| Compound | Case | Theory | Result |
|---|---|---|---|
| brownmillerite Ca2MnAlO5 | Vac_Ca[0], Ca-rich | r2SCAN+U | formation energy 6.5 eV |
| (110) defect zinc-blende Si3P4 surface | P termination above 2 Si | DFT (r2SCAN) | work function 4.7 eV |